With rev-vdW-DF2//r2SCAN+rVV10, we obtain for the ligand transfer F* + BCl3 → Cl* + BFCl2, which hands Cl to a top Al atom (originally bonded to 6 F; already with 2 Cl in place of as many F) on alpha-AlF$_3$ (01-12), 6-fold coordinated site (1.92 nm² cell) (remark: not checked against measurements) an energy of adsorption before the reaction step (negative if bound) of -0.84 eV and an energy of reaction from the isolated reactants to the adsorbed products, without desorption of 1.58 eV.